Calculated properties

At the r2SCAN level, a neutral missing Zn atom (next to 6 Hf, 3 In and 2 Zn) in InZn3Hf2 (Fmmm, no. 69) (36-atom supercell) shows a mean outward NN displacement Δr around the defect of -0.024 Å and a maximum host-atom displacement of 0.182 Å.